Simulation summary

At the HSE06 level, an O vacancy with added H and F near the interface of GeO2 on Ge(001) (0.4 Å into the amorphous GeO2 from interface 1) (remark: one site in one model; not checked against measurements) shows an E_b relative to isolated H and F atoms (positive if bound), charge state q = +2 before and after binding of 7.55 eV, an E_b relative to isolated H and F atoms (positive if bound), charge state q = +1 before and after binding of 6.35 eV, an E_b relative to isolated H and F atoms (positive if bound), charge state q = 0 before and after binding of 6.92 eV, a binding energy (positive if bound) relative to a free H atom and a free F atom (Fermi level at the VBM of Ge) of 6.96 eV, a binding energy (positive if bound) relative to a free H atom and a free F atom (Fermi level at mid-gap of Ge) of 6.92 eV and a binding energy (positive if bound) relative to a free H atom and a free F atom (Fermi level at the CBM of Ge) of 6.92 eV.
According to HSE06 on r2SCAN geometries, a Ga atom (bonded to 4 O; 3.18 Å from the defect) at an O vacancy (charge +2; the missing O was bonded to 1 In and 2 Ga; nearest metals Ga at 1.8 Å, In at 2.1 Å, Ga at 2.6 Å, Ga at 3.2 Å and In at 3.3 Å) in amorphous indium-gallium oxide (1:2 In:Ga) (remark: such values missed their lab check; a learned potential made the glass; includes a lasting rearrangement of the glass) has a ⁷¹Ga C_Q of -7.8 MHz.
At the r2SCAN+rVV10 with HSE06 band edges level, Cd replacing Mo in 2H-MoSe2 in P6_3/mmc, hexagonal shows a most positive stable charge state of 1 e and a lowest stable net charge of -2 e.
At the RPBE level, a single Mo adatom on bare C54-TiSi2(001) (remark: the same calculation in r2SCAN+rVV10 missed its lab check on barriers; the adatom is metastable, as it's lower once it enters or rearranges the surface; it may sink or react before it hops; probably depends on the cell's size; the thin slab distorts; the surface is metastable, as it has a lower form) shows a lowest hopping diffusion barrier of 0.211 eV.
According to r2SCAN+rVV10, the etch step (*Ge)GeBr3 + Br(g) → *Ge• + GeBr4(g) (Br• breaking the last Ge-Ge back bond; once the site has reacted with 2 HBr) on mono-H-terminated Ge(111), one H per top-layer Ge (1.25 nm² cell) (remark: not checked against measurements; its electronic state is in doubt; without the halogen atom's spin-orbit coupling) has a reaction energy from the separated reactants to the adsorbed products, before desorption of -1.91 eV.
According to LAK on r2SCAN geometries, diamond-structure Ge (Fd-3m) in which V replaces 1.56% of the atoms (N_V = 6.8×10²⁰ cm⁻³) (periodic array of neutral dopants, at the undoped r2SCAN lattice, no spin-orbit coupling, conduction band edge taken at L) (remark: not checked against measurements) has a total magnetic moment per dopant of 2.37 Bohr magnetons, a magnetisation projected onto the V atom of 2.08 Bohr magnetons and a moment carried by the atoms neighbouring vanadium of -0.17 Bohr magnetons.
At the PBEsol level, random substitution of aluminum by titanium in Al3Ti in I4/mmm, tetragonal (D022 structure, 12.0 per 100 lattice sites, or 16% of the Al sites, begun with parallel moments) (remark: from only two cells; relaxed without spin) shows a mean absolute local magnetic moment of 0.00 Bohr magnetons and a maximum absolute atomic magnetic moment of 0.15 Bohr magnetons.
At the rev-vdW-DF2 level, the reaction Al(CH3CH(CH2)CH3)3* → Al(CH3CH(CH2)CH3)2* + CH3CH(CH2)CH3* on Al/Ni-terminated NiAl(110) precovered with 1.2 iPr-dad per nm² (1.64 nm² cell, iPr-dad: 1,4-diisopropyl-1,4-diazabutadiene) shows a d(Al–C) at the transition state for the bond being cleaved of 2.89 Å, a modulus of the imaginary harmonic frequency of the transition structure on a rigid slab of 66 cm-1, a net QTAIM charge on the adsorbate in the transition state of 0.03 e and a ΔE_ZPE‡ for the forward reaction of 0.00 eV.
According to PBEsol ΔSCF on r2SCAN+rVV10 geometries, a C atom (in C4H11HfO2; bonded to 3 H and C; one of 2 alike) of the adsorbed product of the step O-Hf(OEt)3* → O-HfH(OEt)2* + MeCH=O (earlier: Hf(OEt)4 monomer binds at O-H and loses OEt as EtOH) on α-cristobalite SiO2(101) surface with 4.9 single silanol groups per nm² (coverage 0.61 per nm²) (remark: its lab check passed, but had no case like this; the product may have lower forms) has an E_B(C 1s) (adsorbate-free surface E_vac = 0, calibrated to one experimental line) of 290.32 eV.
According to r2SCAN+rVV10, benzene adsorbed on Si(111), with one H on each top Si atom (coverage 0.87 per nm², intact) has a shortest nonbonded C···H distance between adsorbate C and surface H of 2.75 Å.
At the LAK on r2SCAN geometries level, an O atom (bonded to 1 Ga and 2 Zn; 2.84 Å from the defect) at an O vacancy holding one H (charge +1; as H on metal; the missing O was bonded to 1 Ga and 3 Zn; nearest metals Zn at 1.7 Å, Zn at 2.3 Å, Zn at 2.5 Å, Zn at 2.6 Å and Ga at 3.3 Å) in amorphous gallium-zinc oxide (1:2 Ga:Zn) (remark: such values missed their lab check; a learned potential made the glass; includes a lasting rearrangement of the glass) shows a ¹⁷O NMR quadrupolar coupling parameter C_Q of 5.08 MHz.
According to HSE06 on r2SCAN geometries, a Zn atom (with a share of the trapped electrons; neighbours O at 1.98, 2.03 and 2.19 Å; nearest metal Zn at 2.60 Å; 1.46 Å from the defect) at an O vacancy with one H 2.9 Å away (charge -1; as H on metal; the missing O was bonded to 4 Zn; the metals nearest to the vacant site are Zn at 1.5 Å, Zn at 1.6 Å, Zn at 1.8 Å, Zn at 2.3 Å and Zn at 3.2 Å) in amorphous indium-zinc oxide (1:2 In:Zn) (remark: such values missed their lab check; a learned potential made the glass; it may ionize in a larger cell; metals trap two of the electrons, and in HSE06 such forms are almost never as stable as charge +1; the sign means little, as η is near 1) has a ⁶⁷Zn quadrupole coupling constant (C_Q) of -16.1 MHz and a quadrupolar asymmetry parameter η_Q of 0.98.
At the HSE06 on r2SCAN geometries level, an O atom (bonded to 1 In and 2 Ga; 2.91 Å from the defect) at an O vacancy with one H 2.1 Å away (charge -1; as H on metal; the missing O was bonded to 3 Ga; the metals nearest to the vacant site are Ga at 1.7 Å, In at 1.7 Å, Ga at 2.7 Å, Ga at 3.3 Å and Ga at 3.4 Å) in amorphous In-Ga oxide (In:Ga = 1:1) (remark: such values missed their lab check; a learned potential made the glass; metals trap two of the electrons, and in HSE06 such forms are almost never as stable as charge +1; includes a lasting rearrangement of the glass) shows a ¹⁷O NMR quadrupolar coupling parameter C_Q of 5.64 MHz.
According to HSE06, an N vacancy with added Cl near the interface of Si2N2O on Si(001) (0.2 Å into the Si from interface 1) (remark: one site in one model) has a spin-only total magnetic moment of the supercell, charge state 0 of 0.00 Bohr magnetons, a d(Cl–Si), shortest bond of the Cl atom, q = 0 of 2.107 Å and an IAO charge of the Cl atom, charge state 0 of -0.11 e.
At the r²SCAN level, wurtzite GaN with In on 8.33% of the cation sites ((0001) film at 0% biaxial strain, one quasi-random Ga44In4N48 cell, lowest unconstrained path found for polarization reversal in 48 formula units) (remark: not checked against measurements) shows a polarization switching barrier of 112.9 meV per formula unit.
According to LDA on r2SCAN+rVV10 geometries, (0001)-oriented wurtzite Al0.67Sc0.33N between short-circuited titanium-terminated TiN(111) electrodes (8 cation planes thick, ordered alloy with zigzag chains of the rarer cation, rock-salt TiN strained to fit the film, single domain, with In in place of all the outermost cations at its top interface, polarized toward the top interface) (remark: the same calculation in HSE06 missed its lab check; the electrode is strained by up to 5.6%; an interface reacted) has an electron Schottky barrier height with polarization pointing away from the interface of 0.31 eV, an electron SBH at the interface on the head side of the polarization vector of 0.80 eV, a hole Schottky barrier height with polarization pointing away from the interface of 2.38 eV and a hole SBH at the interface on the head side of the polarization vector of 1.89 eV.
According to r2SCAN+rVV10//rev-vdW-DF2, the reaction SiH4* + Cl* → SiH3* + HCl* on Mo(321) precovered with 7.2 Cl per nm² (1.11 nm² cell) (remark: the same calculation in rev-vdW-DF2 missed its lab check on clean surfaces' barriers; the barrier may be far too high, as the path may not begin at the reactant's lowest pose; the layer rearranges into a higher form than its reference, and a lower one may exist; the path's real top is probably higher; a lower path, on which other bonds change too, may exist; only an estimate, as no saddle converged) has a reverse activation barrier from the separately adsorbed products of 2.61 eV.
According to harmonic transition-state theory on rev-vdW-DF2, the reaction Ni(CO)4* → Ni(CO)3* + CO* on Ni-terminated δ-Ni2Si(100) (axes b < a < c) precovered with 3.8 CO per nm² (1.05 nm² cell) (remark: this method missed its lab check on clean surfaces' barriers; the layer rearranges into a higher form than its reference, and a lower one may exist; it may split as it lands; only an estimate, as no saddle converged; may be too fast, as any rise to the separated fragments isn't counted) has a log10(k_f/s⁻¹) at 200 °C of 11.8, a log10(k_f/s⁻¹) at 300 °C of 12.0 and a log10(k_f/s⁻¹) at 400 °C of 12.0.
At the optB88-vdW//rev-vdW-DF2 level, CH2CHCH adsorbed on Al/Rh-terminated RhAl(110) precovered with 3.0 I per nm² (1.01 nm² cell) (remark: the same calculation in rev-vdW-DF2 missed its lab check on clean surfaces) shows an E_form using CH4 gas and H2 gas as references of 3.08 eV and a ΔE_ads relative to the clean surface (positive = weaker adsorption) of -0.19 eV.
According to r2SCAN with HSE06 band edges, Co replacing In in ZnInGaO4 in R3m, rhombohedral (remark: such peaks were too low in GaN; this method missed its lab check on levels) has a peak emission energy E_em for electron capture at charge +1 (if radiative) of 1.29 eV.
At the HSE06 level, the complex formed by N replacing O and Ga replacing In in c-In2O3 (charge +3, spin 1, on the In site with 6 O at a mean 2.19 Å, about C1 symmetry, nucleus: In with 6 O at 2.09 to 2.48 Å, 3.36 Å from the atom with the most spin) (remark: the ground state is unsure) shows a quadrupolar coupling constant C_Q of ¹¹⁵In of 294 MHz, an electric field gradient asymmetry parameter of 0.04, an atomic spin population (Voronoi partitioning) of 0.006 electrons, a p contribution to the site's PAW-sphere spin magnetisation of 0.002 electrons and a d-projected spin magnetization within the atom's PAW sphere of 0.003 electrons.
According to PBEsol on HSE06 geometries, the complex formed by interstitial Cu and N replacing O in baddeleyite-type HfO2 (charge -1, spin 1/2, on the O site with 4 Hf at a mean 2.20 Å, about C1 symmetry, nucleus: Cu with 3 O at 1.97 to 2.24 Å, 1 N at 2.11 Å and 6 Hf at 2.63 to 2.82 Å, part of the defect and with the most spin) (remark: transition-metal guests' couplings missed their lab check; this charge is never the stable one) has a ⁶³Cu isotropic hyperfine constant of 1604 MHz and an axial hyperfine parameter b of copper-63 (A∥ = a_iso + 2b) of 41.4 MHz.
According to HISS, Ga on Al's site near the interface of amorphous Al2O3 on amorphous InGa3Zn2O8 (4.8 Å into the amorphous Al2O3 from interface 2, at a site bonded to 5 O) (remark: one site in one model; shallow levels aren't counted) has a stable charge state q for any E_F in the a-InGa3Zn2O8 gap of 0.00 e.
According to PBEsol on r2SCAN+rVV10 geometries, (0001)-oriented wurtzite Zn0.67Mg0.33O between short-circuited aluminum-terminated IrAl(001) electrodes (8 cation planes thick, ordered alloy with zigzag chains of the rarer cation, CsCl-type IrAl strained to fit the film, single domain) (remark: the same calculation in HSE06 missed its lab check; the electrode is strained by up to 6.2%; an interface reacted; a band edge is near the Fermi level in r2SCAN+rVV10, so carriers may spill into the film) has an electron Schottky barrier height with polarization pointing away from the interface of -0.97 eV, an electron SBH at the interface on the head side of the polarization vector of -0.39 eV, a hole Schottky barrier height with polarization pointing away from the interface of 2.57 eV and a hole SBH at the interface on the head side of the polarization vector of 1.99 eV.
According to r2SCAN with half a core hole, an O atom (neighbours Ga at 1.90 Å (which has 6 O), Ga at 1.93 Å (5 O), In at 2.06 Å (6 O)) in amorphous indium-gallium oxide (2:1 In:Ga) (defect-free, quenched sample 2, 1 eV broadening, energy scale calibrated to ZnO's measured peak) (remark: not checked against measurements; a learned potential made the glass) has a X-ray absorption cross-section σ at O K-edge peak 1 of 3 of 0.87 Mb, a X-ray absorption cross-section σ at the 2nd of 3 O K-edge peaks of 0.86 Mb and a σ_abs at the 3rd of 3 O K-edge peaks of 1.09 Mb.
According to r2SCAN on HSE06 geometries, the complex formed by Y replacing Zr and N replacing O in HfZrO4 in Pc, monoclinic (polar orthorhombic phase, Hf and Zr in alternate (001) planes, charge +1, spin 1/2, on the O site with 2 Hf and 1 Zr at a mean 2.11 Å, about C1 symmetry, nucleus: N with 1 O at 1.36 Å, 2 Hf at 2.16 to 2.23 Å and 1 Y at 2.62 Å, part of the defect and with the most spin) (remark: in a test radical the isotropic part was over 25% off the all-electron value) has an a_iso(¹⁴N) of 42.0 MHz and a nitrogen-14 anisotropic hyperfine parameter (A∥ − a)/2 of 35.0 MHz.
At the HSE06 level, substitutional point defect Fe_B in an unsupported h-BN monolayer (remark: such values missed their lab check) shows an E(+1/0) - E_VBM of -0.38 eV, an absolute (+1/0) transition level (vacuum level = 0) of -6.95 eV, an E(0/-1) - E_VBM of 3.63 eV and an absolute (0/-1) transition level (vacuum level = 0) of -2.94 eV.
According to ωB97X-D3(BJ), gaseous TiH2CpCl has a molecular dipole moment of 3.48 D.
At the HSE06 level, a V_N–O pair near the HfO2/GaN(0001) heterointerface (1.5 Å into the GaN from interface 1, the Ga face, (0001), of GaN against HfO2) (remark: one site in one model; shallow levels aren't counted; its depth differs with its charge) shows an equilibrium charge state with E_F = E_VBM of GaN of 1 e and a q (E_F at GaN CBM) of -1 e.
At the optB86b-vdW level, a parallel bilayer of GaSe-type AlSe on GaSe in AbbA CaaC stacking (sites lettered from the bottom, anions in capitals, strained to a common lattice) (remark: not checked against measurements) shows a valence band edge E_v relative to the vacuum above the top surface of -5.666 eV and a CBM energy referenced to the top-surface vacuum level of -4.070 eV.
At the ωB97M-V//ωB97X-D3(BJ) level, gaseous PdCl(tmeda) (name: chloro(tetramethylethylenediamine)palladium) (remark: not checked against measurements) shows an adiabatic electron affinity (AEA) for forming the rearranged anion of 0.89 eV.
At the rev-vdW-DF2 level, the reaction HI* → H* + I* on Ru(0001) precovered with 1.3 cod per nm² (1.59 nm² cell, cod: 1,5-cyclooctadiene) (remark: this method missed its lab check on clean surfaces' barriers; any barrier to entering the layer is left out; the saddle is mainly another motion than the bond's breaking) shows a TS energy vs. gas-phase reactant of -0.57 eV.